Relaxed structures from a DFT study of interstitial O near the interface of SiO2 on Si(001) (model 3)

They can include metastable forms and reference structures, such as a clean host or a free molecule. Learned potentials proposed many of the starting structures, and made any amorphous part.

A periodic cell (H6O70Si133, charge +1, net moment 1 μB), relaxed in HSE06:
209
Lattice="10.8886 0 0 0 10.8886 0 0.5359 0.1607 30.0152" pbc="T T T"
O 2.827 8.183 0.206
O 8.329 2.707 0.306
Si 1.676 7.093 0.646
Si 1.287 1.244 0.714
Si 4.388 4.101 0.656
Si 3.942 9.307 0.663
Si 7.254 1.566 0.803
Si 7.462 7.362 0.799
Si 9.152 9.082 0.761
Si 9.451 3.758 0.895
Si 2.83 5.406 1.896
Si 2.829 0.022 2.002
Si 8.327 5.511 2.011
Si 0.095 8.2 2.004
Si 5.59 8.196 1.974
Si 5.667 2.764 2.084
Si 8.309 10.832 2.115
Si 0.069 2.58 2.207
Si 4.227 1.377 3.347
Si 1.493 4.074 3.34
Si 4.228 6.76 3.284
Si 6.976 4.159 3.414
Si 9.72 6.785 3.401
Si 1.457 9.561 3.366
Si 6.848 9.561 3.422
Si 9.634 1.251 3.534
Si 2.861 2.734 4.715
Si 5.561 5.47 4.747
Si 2.857 8.149 4.658
Si 8.284 8.166 4.71
Si 5.537 0.038 4.78
Si 8.293 2.733 4.772
Si 0.169 5.424 4.756
Si 0.147 10.836 4.843
Si 1.502 1.375 6.096
Si 6.917 1.391 6.114
Si 4.211 4.096 6.082
Si 9.68 4.073 6.101
Si 1.523 6.811 6.071
Si 6.931 6.827 6.087
Si 4.177 9.518 6.067
Si 9.629 9.493 6.122
Si 8.298 5.445 7.429
Si 0.136 8.143 7.444
Si 5.559 8.188 7.443
Si 2.84 10.884 7.445
Si 0.138 2.717 7.472
Si 5.567 2.752 7.462
Si 2.865 5.459 7.458
Si 8.286 10.902 7.461
Si 4.197 1.38 8.771
Si 9.649 1.367 8.825
Si 1.504 4.085 8.798
Si 6.942 4.107 8.803
Si 4.218 6.827 8.818
Si 9.664 6.787 8.782
Si 1.47 9.53 8.793
Si 6.907 9.555 8.801
Si 11.021 5.43 10.145
Si 8.287 8.159 10.105
Si 5.541 10.938 10.143
Si 2.87 2.732 10.16
Si 8.287 2.747 10.181
Si 5.593 5.464 10.171
Si 2.837 8.193 10.168
Si 11.017 10.884 10.173
Si 1.515 1.366 11.502
Si 6.865 1.42 11.511
Si 4.235 4.096 11.516
Si 9.674 4.1 11.528
Si 1.49 6.782 11.491
Si 6.959 6.83 11.512
Si 9.619 9.503 11.469
Si 4.178 9.604 11.502
Si 11.061 2.725 12.847
Si 10.958 8.1 12.807
Si 5.572 8.241 12.785
Si 8.21 10.87 12.761
Si 2.885 5.455 12.861
Si 8.32 5.469 12.894
Si 2.846 10.94 12.936
Si 5.551 2.777 12.962
Si 9.596 1.324 14.026
Si 4.254 6.9 14.14
Si 1.425 9.45 14.103
Si 1.551 4.074 14.219
Si 6.871 9.58 14.194
Si 6.965 4.161 14.29
Si 9.661 6.807 14.297
Si 4.189 1.427 14.367
Si 10.873 10.767 15.359
Si 8.381 2.687 15.479
Si 2.822 8.188 15.477
Si 8.255 8.257 15.539
Si 11.09 5.411 15.583
Si 5.723 5.746 15.556
Si 5.58 10.929 15.657
Si 3.031 2.986 15.755
O 1.046 0.897 16.077
Si 10.099 3.648 16.75
Si 7.267 1.193 16.895
Si 4.214 4.643 16.851
Si 1.799 6.592 16.858
Si 4.007 9.639 16.855
Si 9.381 9.783 16.866
Si 6.862 7.176 17.049
Si 0.807 2.007 17.233
O 2.318 2.611 17.231
O 3.013 5.631 17.384
O 8.338 10.94 17.392
H 3.082 10.568 17.558
H 9.642 4.006 18.103
O 5.026 4.058 18.129
O 6.784 2.082 18.171
O 1.106 7.283 18.151
O 9.971 8.997 18.168
Si 5.365 8.524 18.353
O 11.182 1.218 18.543
Si 8.001 6.112 18.794
O 9.609 6.406 18.754
Si 6.323 3.465 18.877
O 7.538 4.553 18.907
Si 10.616 7.685 18.88
O 5.999 9.793 19.19
O 4.722 7.514 19.474
Si 10.943 1.204 20.142
O 7.486 6.947 20.139
O 5.871 3.121 20.372
O 10.985 8.098 20.394
O 9.363 1.173 20.536
O 4.708 0.753 20.71
O 0.731 2.55 20.68
Si 5.69 10.361 20.685
O 0.704 10.717 20.714
O 3.306 2.916 21.027
Si 4.612 7.62 21.096
Si 4.768 2.293 21.213
O 8.119 6.273 21.254
O 7.067 10.872 21.323
O 1.65 4.917 21.413
Si 10.919 9.391 21.366
O 3.096 7.218 21.491
O 4.986 9.149 21.505
Si 8.61 0.239 21.637
Si 1.834 3.299 21.578
O 9.358 9.699 21.657
O 5.581 6.616 21.908
Si 2.369 6.041 22.325
Si 6.988 6.081 22.456
O 5.269 2.415 22.748
O 6.942 4.516 22.85
O 0.764 9.091 22.765
O 8.721 0.94 23.081
O 1.567 2.776 23.079
O 3.51 5.236 23.146
O 1.351 6.65 23.415
Si 6.156 3.377 23.695
O 7.457 6.943 23.738
H 1.927 3.244 23.835
Si 0.614 7.988 23.931
O 9.955 7.649 24.184
Si 8.102 1.143 24.546
O 7.16 2.453 24.55
Si 3.891 5.061 24.69
O 5.207 4.144 24.753
Si 8.584 7.189 24.865
O 7.258 10.706 24.973
O 2.638 4.255 25.335
O 1.255 8.531 25.3
O 4.133 6.501 25.36
O 9.332 1.414 25.559
O 8.81 5.777 25.634
O 5.525 8.756 25.781
H 2.751 10.525 25.757
O 8.083 8.352 25.886
Si 6.95 9.505 26.015
O 0.744 2.667 26.215
Si 4.574 7.617 26.442
Si 2.105 9.37 26.389
Si 2.01 3.561 26.644
Si 10.152 2.196 26.694
O 3.248 8.366 26.994
O 9.357 3.559 27.095
Si 8.987 5.139 27.1
O 3.133 2.625 27.326
O 5.311 4.141 27.477
O 6.93 10.185 27.491
O 5.385 6.815 27.607
O 1.114 9.911 27.56
O 1.627 4.744 27.663
O 5.359 1.44 27.797
O 10.177 5.983 27.831
O 10.361 1.133 27.908
O 7.606 5.344 27.904
Si 4.562 2.819 28.039
Si 6.024 5.434 28.156
Si 6.146 0.233 28.537
Si 0.6 5.496 28.638
Si 11.044 10.71 28.58
O 9.939 9.69 29.204
O 1.407 6.705 29.344
H 7.71 7.28 29.386
O 5.1 10.194 29.358
O 7.204 0.934 29.53
O 4.372 3.123 29.627
H 2.351 2.338 29.735
O 10.971 4.431 29.727
O 5.765 5.345 29.764
O 0.97 0.28 29.902

A periodic cell (H6O69Si133), relaxed in r2SCAN:
208
Lattice="10.8886 0 0 0 10.8886 0 0.5359 0.1607 30.0152" pbc="T T T"
O 2.799 8.167 0.135
O 8.297 2.683 0.242
Si 4.371 4.075 0.636
Si 1.64 7.082 0.596
Si 3.925 9.286 0.607
Si 1.273 1.245 0.697
Si 7.233 1.531 0.76
Si 9.411 3.749 0.837
Si 7.438 7.351 0.776
Si 9.126 9.067 0.756
Si 2.796 5.388 1.843
Si 5.562 8.187 1.939
Si 2.829 0.013 1.954
Si 5.661 2.742 2.047
Si 8.309 5.494 1.975
Si 0.083 8.185 1.971
Si 8.287 10.823 2.093
Si 10.923 2.587 2.16
Si 4.218 1.363 3.325
Si 1.471 4.063 3.315
Si 4.205 6.741 3.255
Si 1.452 9.551 3.338
Si 6.966 4.139 3.394
Si 9.706 6.768 3.378
Si 6.827 9.546 3.405
Si 9.621 1.246 3.512
Si 2.846 8.138 4.63
Si 2.848 2.722 4.685
Si 0.155 5.413 4.736
Si 5.546 5.452 4.715
Si 8.272 8.153 4.685
Si 5.525 0.025 4.764
Si 8.286 2.721 4.753
Si 0.14 10.832 4.808
Si 1.496 1.362 6.085
Si 6.91 1.379 6.107
Si 4.201 4.081 6.07
Si 9.672 4.06 6.097
Si 1.514 6.801 6.061
Si 6.921 6.809 6.072
Si 4.168 9.502 6.06
Si 9.625 9.482 6.104
Si 5.56 2.741 7.45
Si 2.86 5.448 7.443
Si 8.291 5.434 7.42
Si 11.016 8.136 7.431
Si 5.557 8.173 7.432
Si 2.834 10.875 7.434
Si 8.285 10.889 7.447
Si 0.136 2.705 7.461
Si 4.196 1.365 8.775
Si 9.651 1.353 8.828
Si 1.504 4.073 8.801
Si 6.94 4.093 8.806
Si 4.219 6.811 8.82
Si 9.663 6.776 8.784
Si 1.468 9.519 8.796
Si 6.909 9.541 8.801
Si 11.024 5.42 10.146
Si 8.29 8.149 10.111
Si 5.545 10.927 10.144
Si 2.872 2.721 10.163
Si 8.291 2.736 10.183
Si 5.595 5.451 10.177
Si 2.841 8.183 10.167
Si 11.018 10.874 10.18
Si 1.52 1.355 11.52
Si 6.875 1.403 11.526
Si 4.243 4.08 11.536
Si 9.683 4.087 11.543
Si 1.498 6.769 11.502
Si 6.966 6.818 11.529
Si 9.623 9.49 11.489
Si 4.189 9.59 11.515
Si 10.969 8.086 12.825
Si 5.586 8.234 12.806
Si 8.216 10.859 12.787
Si 11.07 2.717 12.867
Si 2.898 5.449 12.878
Si 8.332 5.459 12.914
Si 5.565 2.762 12.984
Si 2.858 10.928 12.952
Si 9.605 1.314 14.057
Si 1.44 9.434 14.127
Si 1.571 4.066 14.247
Si 4.274 6.893 14.171
Si 6.884 9.566 14.237
Si 6.982 4.152 14.322
Si 9.678 6.794 14.33
Si 4.21 1.408 14.401
Si 10.898 10.76 15.379
Si 8.393 2.678 15.522
Si 2.835 8.175 15.513
Si 11.11 5.397 15.622
Si 5.754 5.75 15.594
Si 8.284 8.252 15.585
Si 5.588 10.907 15.716
Si 3.065 2.982 15.779
O 1.086 0.897 16.076
Si 10.124 3.63 16.795
Si 7.285 1.182 16.945
Si 4.247 4.641 16.882
Si 1.82 6.578 16.898
Si 4.015 9.601 16.926
Si 9.417 9.786 16.905
Si 6.895 7.175 17.117
Si 0.843 1.99 17.249
O 2.353 2.603 17.266
O 3.044 5.624 17.438
O 8.368 10.936 17.45
H 3.087 10.532 17.629
O 6.82 2.068 18.24
H 9.695 3.984 18.161
O 5.073 4.061 18.161
O 1.139 7.271 18.206
O 10.006 9.006 18.222
Si 5.405 8.518 18.437
O 0.348 1.158 18.549
Si 6.377 3.477 18.91
O 7.606 4.548 18.946
Si 8.033 6.123 18.883
O 9.64 6.425 18.871
Si 10.658 7.7 18.939
O 6.021 9.842 19.217
O 4.864 7.524 19.637
Si 11.002 1.24 20.147
O 7.461 6.925 20.232
O 5.936 3.189 20.421
O 11.054 8.142 20.444
O 9.423 1.251 20.548
O 0.803 2.618 20.595
O 4.723 0.84 20.706
Si 5.72 10.458 20.692
O 0.746 10.774 20.8
O 3.356 3.006 21.047
Si 4.811 2.371 21.238
O 7.098 0.117 21.299
O 1.705 5.013 21.338
Si 4.745 7.712 21.258
O 8.233 6.499 21.428
Si 10.935 9.436 21.411
Si 1.862 3.391 21.53
Si 8.645 0.315 21.629
O 3.217 7.291 21.608
O 5.04 9.278 21.576
O 9.36 9.752 21.63
O 5.736 6.856 22.229
Si 2.42 6.083 22.324
Si 7.163 6.227 22.692
O 5.316 2.48 22.775
O 0.718 9.11 22.84
O 6.99 4.618 22.924
O 1.512 2.884 23.022
O 8.754 0.983 23.09
O 3.524 5.203 23.127
O 1.367 6.651 23.406
Si 6.202 3.444 23.727
H 1.895 3.308 23.797
Si 0.531 7.929 23.929
O 9.866 7.519 24.035
Si 8.092 1.151 24.546
O 7.199 2.499 24.573
Si 8.431 7.048 24.613
Si 3.879 5.051 24.684
O 5.229 4.188 24.783
O 7.188 10.723 24.897
O 2.631 4.22 25.309
O 4.066 6.511 25.331
O 1.066 8.416 25.369
O 8.664 5.706 25.523
O 9.311 1.343 25.592
O 7.89 8.263 25.581
H 2.622 10.4 25.632
O 5.39 8.798 25.75
Si 6.862 9.486 25.902
O 0.716 2.656 26.207
Si 4.493 7.619 26.432
Si 1.987 9.303 26.37
Si 2.001 3.535 26.631
Si 10.122 2.184 26.701
O 9.297 3.546 27.037
Si 8.933 5.132 27.012
O 3.146 8.324 26.992
O 3.13 2.591 27.295
O 5.294 4.125 27.449
O 6.936 10.131 27.4
O 1.057 9.931 27.539
O 1.635 4.734 27.64
O 5.344 6.813 27.567
O 5.373 1.408 27.736
O 10.171 5.974 27.668
O 10.336 1.163 27.946
O 7.58 5.365 27.862
Si 4.566 2.783 28.01
Si 5.994 5.431 28.128
Si 6.155 0.181 28.471
Si 0.556 5.501 28.562
Si 11.005 10.716 28.593
O 9.896 9.689 29.189
O 1.339 6.717 29.286
O 5.096 10.137 29.274
H 7.692 7.282 29.356
O 7.212 0.874 29.473
O 4.387 3.073 29.599
O 10.877 4.435 29.624
H 2.301 2.33 29.686
O 5.735 5.335 29.732
O 0.958 0.255 29.905

A periodic cell (H12O139Si266), relaxed in HSE06:
417
Lattice="10.8886 10.8886 0 -10.8886 10.8886 0 0.5359 0.1607 30.0152" pbc="T T T"
O -8.058 8.187 0.186
O 2.818 8.185 0.191
O -2.574 2.711 0.299
O -2.55 13.587 0.278
Si 1.663 7.095 0.638
Si 1.683 17.984 0.647
Si -6.941 9.308 0.656
Si 3.935 9.305 0.667
Si 1.301 12.145 0.741
Si -9.603 12.155 0.719
Si -6.499 14.981 0.663
Si 4.413 15.012 0.654
Si -3.423 7.37 0.809
Si -1.728 9.091 0.77
Si -3.625 12.444 0.785
Si 7.248 12.458 0.823
Si -3.425 18.257 0.808
Si -1.738 19.984 0.773
Si -1.46 3.775 0.885
Si -1.43 14.643 0.873
Si 2.823 5.406 1.879
Si 2.843 16.306 1.888
Si -2.568 5.515 2.02
Si -5.299 8.204 1.973
Si 0.097 8.2 2.004
Si 5.586 8.199 1.972
Si -8.059 10.914 1.987
Si 2.834 10.906 2.013
Si -2.552 16.394 1.995
Si 0.098 19.092 1.993
Si -2.575 10.839 2.111
Si 8.308 10.839 2.124
Si -5.21 13.641 2.068
Si 5.668 13.661 2.087
Si 0.057 2.604 2.192
Si 0.068 13.484 2.206
Si 1.492 4.078 3.339
Si -6.655 6.766 3.292
Si 4.226 6.756 3.283
Si -6.659 12.266 3.34
Si 1.503 14.97 3.339
Si -3.916 4.164 3.43
Si -1.167 6.786 3.406
Si -9.429 9.566 3.364
Si -4.036 9.568 3.423
Si 1.457 9.559 3.378
Si 6.846 9.562 3.428
Si 4.229 12.271 3.354
Si -3.907 15.043 3.408
Si -1.165 17.672 3.395
Si -1.249 12.145 3.538
Si 9.639 12.152 3.536
Si 2.858 8.146 4.656
Si -8.032 8.155 4.653
Si -2.603 8.17 4.705
Si -8.026 13.622 4.705
Si 2.861 13.625 4.715
Si 0.173 16.316 4.749
Si -5.324 16.352 4.735
Si -2.602 19.051 4.703
Si -2.594 2.735 4.771
Si 0.17 5.425 4.754
Si -5.329 5.473 4.75
Si 0.147 10.841 4.839
Si -5.351 10.928 4.774
Si 5.538 10.929 4.782
Si -2.593 13.622 4.766
Si 0.15 21.733 4.832
Si -1.206 4.073 6.106
Si -3.955 6.829 6.091
Si 1.525 6.808 6.076
Si -6.708 9.519 6.068
Si -1.257 9.493 6.125
Si 4.178 9.517 6.071
Si -9.381 12.263 6.098
Si -3.97 12.28 6.115
Si 1.503 12.264 6.102
Si 6.919 12.281 6.12
Si -6.674 14.981 6.082
Si -1.203 14.961 6.101
Si 4.211 14.985 6.09
Si -3.955 17.709 6.088
Si 1.526 17.701 6.074
Si -1.254 20.382 6.119
Si -2.589 5.446 7.426
Si 0.133 8.141 7.44
Si -5.327 8.189 7.441
Si 5.562 8.185 7.44
Si -8.044 10.884 7.442
Si 2.84 10.884 7.445
Si -2.586 16.328 7.429
Si 0.135 19.031 7.44
Si 0.142 2.716 7.467
Si 2.867 5.455 7.454
Si -2.603 10.899 7.457
Si 8.29 10.899 7.456
Si -5.322 13.635 7.457
Si 0.139 13.605 7.472
Si 5.567 13.64 7.461
Si 2.865 16.348 7.458
Si 1.506 4.082 8.803
Si -1.223 6.785 8.787
Si 4.22 6.822 8.82
Si 1.468 9.526 8.794
Si -3.978 9.551 8.806
Si 6.911 9.552 8.804
Si -1.238 12.25 8.828
Si -6.686 12.261 8.779
Si 4.199 12.265 8.777
Si 9.654 12.253 8.826
Si -3.942 14.982 8.806
Si 1.505 14.972 8.805
Si 6.945 14.994 8.804
Si -1.219 17.672 8.788
Si 4.224 17.714 8.821
Si 1.477 20.414 8.794
Si 0.131 5.427 10.145
Si -2.601 8.154 10.11
Si 5.543 10.938 10.144
Si -2.6 19.043 10.107
Si 2.832 8.187 10.164
Si -5.343 10.932 10.15
Si 0.125 10.877 10.173
Si -8.017 13.614 10.157
Si -2.602 13.62 10.188
Si 2.872 13.617 10.162
Si 8.289 13.635 10.177
Si -5.293 16.344 10.164
Si 0.139 16.317 10.153
Si 5.597 16.351 10.171
Si 2.844 19.078 10.169
Si 0.134 21.768 10.166
Si -1.215 4.097 11.533
Si -3.925 6.822 11.522
Si 1.485 6.778 11.5
Si 6.959 6.819 11.51
Si -1.27 9.496 11.481
Si 9.628 9.5 11.47
Si -6.7 9.593 11.514
Si 4.176 9.598 11.498
Si -9.37 12.245 11.503
Si 1.513 12.247 11.502
Si -4.015 12.285 11.536
Si 6.871 12.31 11.517
Si -6.647 14.976 11.516
Si -1.214 14.979 11.529
Si 4.242 14.981 11.522
Si 1.506 17.665 11.505
Si 0.171 2.715 12.839
Si 0.062 8.093 12.822
Si -5.308 8.23 12.804
Si 5.564 8.229 12.777
Si -2.678 10.841 12.799
Si 8.218 10.87 12.757
Si 0.168 13.601 12.844
Si 0.081 18.987 12.808
Si 2.888 5.447 12.856
Si -2.57 5.461 12.907
Si -8.037 10.933 12.935
Si 2.841 10.929 12.931
Si -2.569 16.347 12.892
Si 2.907 16.339 12.881
Si -5.336 13.659 12.967
Si 5.556 13.671 12.972
Si -1.289 12.202 14.043
Si 9.603 12.208 14.034
Si 4.243 6.897 14.145
Si 1.422 9.446 14.112
Si 1.439 20.334 14.111
Si 1.557 4.057 14.21
Si 6.875 9.567 14.173
Si 1.553 14.949 14.214
Si 4.288 17.778 14.181
Si -1.238 6.8 14.32
Si -4.011 9.536 14.25
Si -3.926 15.044 14.296
Si 6.967 15.051 14.321
Si -1.22 17.685 14.286
Si -6.695 12.305 14.374
Si 4.187 12.307 14.359
Si -0.017 10.756 15.376
Si 10.888 10.768 15.36
Si 2.805 8.178 15.495
Si 8.263 8.252 15.523
Si -2.512 13.568 15.487
Si 8.383 13.565 15.493
Si 2.835 19.072 15.491
Si 0.208 5.393 15.566
Si -5.125 5.757 15.637
Si 5.719 5.75 15.559
Si -2.65 8.196 15.64
Si 5.58 10.909 15.633
Si 0.209 16.292 15.574
Si -5.309 10.919 15.679
Si 3.027 13.861 15.747
Si 3.033 2.98 15.752
O 1.054 0.9 16.087
O 1.049 11.769 16.098
Si -0.788 14.536 16.744
Si -0.786 3.65 16.755
Si 4.206 4.649 16.849
Si 4.006 9.638 16.846
Si 4.213 15.515 16.849
Si 1.774 6.573 16.867
Si -6.879 9.631 16.882
Si -1.51 9.77 16.893
Si 9.391 9.772 16.85
Si 7.261 12.047 16.876
Si -3.621 12.078 16.91
Si 1.806 17.467 16.851
Si 6.865 7.189 17.041
Si 0.814 2.017 17.235
O 2.326 2.617 17.24
Si 0.806 12.901 17.229
O 2.32 13.497 17.236
Si -3.99 7.12 17.253
O 3 5.625 17.398
O -2.548 10.938 17.415
O 8.34 10.917 17.388
O 3.013 16.502 17.392
H -7.804 10.555 17.594
H 3.096 10.578 17.555
H -1.214 4.047 18.107
O -5.868 14.943 18.126
H -1.231 14.893 18.103
O 5.006 14.905 18.132
O 1.117 18.159 18.15
O 1.041 7.218 18.168
O -0.923 9.001 18.217
O 6.741 12.899 18.164
O -4.103 12.971 18.192
O -0.905 19.881 18.16
Si 5.366 8.535 18.342
Si -5.518 8.527 18.386
O 0.311 1.234 18.556
O 0.282 12.129 18.55
Si -2.886 17.013 18.782
O -1.276 17.293 18.75
O -3.352 4.447 18.914
Si -0.293 7.687 18.937
Si 6.295 14.283 18.865
Si -4.564 14.367 18.87
O -3.349 15.453 18.891
Si -0.264 18.567 18.867
O -1.35 6.448 18.952
Si -2.919 6.012 19.131
O -4.884 9.799 19.232
O 5.978 9.808 19.197
O -6.128 7.52 19.54
O 4.732 7.515 19.464
Si 0.058 1.212 20.147
Si 0.021 12.123 20.14
O -3.393 17.843 20.137
O 0.144 8.136 20.427
O 5.825 13.949 20.356
O -5.011 14.061 20.378
O 0.11 18.982 20.382
O -1.562 12.057 20.527
O 9.363 12.071 20.531
O 0.732 2.551 20.71
O -3.186 6.303 20.72
Si -5.221 10.396 20.705
Si 5.676 10.358 20.696
O -10.189 10.72 20.719
O 0.699 10.769 20.731
O -6.167 11.7 20.696
O 0.661 13.482 20.692
O 4.658 11.611 20.768
O -7.581 13.847 21.043
O 3.251 13.786 21.012
Si 4.626 7.607 21.083
Si -6.331 7.68 21.145
Si -6.113 13.233 21.217
Si 4.713 13.166 21.219
O 7.053 10.898 21.315
O -2.758 17.172 21.253
Si 0.019 20.274 21.349
Si 0.054 9.434 21.387
O -3.837 10.848 21.373
O 1.627 15.826 21.398
O 1.625 4.929 21.451
O 3.107 7.21 21.473
O 5.01 9.125 21.517
O -5.997 9.225 21.522
O 3.042 18.143 21.504
Si 1.831 3.312 21.603
O 9.338 9.685 21.602
Si -2.29 11.129 21.649
Si 8.604 11.12 21.614
Si 1.792 14.208 21.573
O -1.517 9.711 21.675
O 5.583 6.586 21.888
O -5.352 6.729 22.001
Si -3.877 6.104 22.177
Si 2.377 6.056 22.334
Si 2.336 16.943 22.325
Si -3.892 16.976 22.45
O -3.948 4.545 22.629
O 5.218 13.363 22.746
O 0.806 9.155 22.779
O -5.609 13.335 22.752
O 0.736 19.981 22.758
O -3.917 15.415 22.86
O 1.582 2.78 23.102
O 8.744 11.784 23.071
O -2.166 11.851 23.081
O 1.532 13.7 23.079
O 3.483 16.132 23.125
O 3.512 5.247 23.157
O 1.384 6.704 23.423
O -3.127 6.918 23.362
O 1.323 17.54 23.426
Si 6.191 14.349 23.583
Si -4.72 14.289 23.705
O -3.455 17.856 23.731
H 1.965 14.124 23.823
H 1.94 3.252 23.858
Si 0.588 18.884 23.93
Si 0.693 8.059 23.956
O -0.958 18.538 24.166
O -0.837 7.735 24.279
O 7.214 13.421 24.416
Si -2.788 12.045 24.549
Si 8.099 12.073 24.511
O -3.722 13.361 24.56
Si 3.894 5.079 24.703
Si -2.272 7.183 24.709
O 5.316 15.175 24.665
Si 3.923 15.977 24.659
O -5.67 15.063 24.756
O -3.657 10.727 24.947
Si -2.33 18.108 24.863
O 7.212 10.786 24.98
O 2.645 4.268 25.346
O 1.393 8.617 25.283
O 2.731 15.093 25.32
O 4.083 17.423 25.338
O 1.22 19.437 25.296
O 4.131 6.523 25.367
O -2.113 5.781 25.519
O 9.326 12.338 25.527
O -1.552 12.298 25.557
O -2.119 16.705 25.648
O -2.933 8.3 25.69
O 8.083 8.419 25.849
O -5.445 8.799 25.762
O 5.527 8.777 25.776
H -8.159 10.527 25.752
H 2.864 10.582 25.885
Si -3.989 9.501 25.956
Si 6.937 9.558 26.008
O 0.747 2.68 26.219
O 0.767 13.559 26.181
Si -6.363 7.636 26.435
Si 2.182 9.412 26.446
Si 2.067 20.274 26.391
Si 4.601 7.624 26.455
Si 2.037 14.447 26.626
Si -0.748 2.223 26.676
Si 2.018 3.566 26.658
Si -0.713 13.091 26.677
O -1.55 3.594 27.031
Si -1.911 5.178 27.008
O -7.692 8.37 27.001
O 3.291 8.369 27.048
O -1.504 14.463 27.052
Si -1.891 16.04 27.099
O -7.74 13.515 27.318
O 3.131 13.51 27.346
O -3.955 10.153 27.447
O 5.309 15.036 27.444
O 6.926 10.206 27.492
O -5.554 15.016 27.472
O 1.072 20.832 27.543
O -5.536 6.824 27.578
O 5.436 6.804 27.585
O 1.135 9.919 27.578
O 1.632 15.653 27.608
O 1.633 4.745 27.678
O -0.695 6.008 27.716
O -3.291 5.399 27.813
O -5.517 12.31 27.779
O 5.365 12.341 27.796
O -0.693 16.885 27.81
O -0.5 12.032 27.89
O 10.321 12.047 27.889
O -3.259 16.204 27.93
Si -6.308 13.694 28.037
Si 4.568 13.719 28.043
Si 6.021 16.337 28.12
Si -4.844 16.306 28.163
Si -4.723 11.098 28.515
Si 0.572 5.522 28.606
Si 0.171 10.726 28.593
Si 11.014 10.745 28.579
Si 6.139 11.131 28.552
Si 0.615 16.383 28.621
O -0.937 9.707 29.207
O 9.923 9.72 29.21
O 1.375 6.722 29.328
O -5.767 10.174 29.338
O 1.425 17.578 29.337
H -3.168 7.277 29.395
O 5.087 10.197 29.352
H -3.181 18.182 29.392
O -3.658 11.804 29.496
O 7.193 11.827 29.545
O -6.496 13.997 29.619
O 4.39 14.035 29.621
H 2.357 2.367 29.749
O -0.004 4.472 29.674
O 0.084 15.298 29.682
O 5.793 16.235 29.728
H 2.382 13.236 29.769
O -5.13 16.229 29.76
O -9.927 11.216 29.876
O 0.981 11.198 29.906
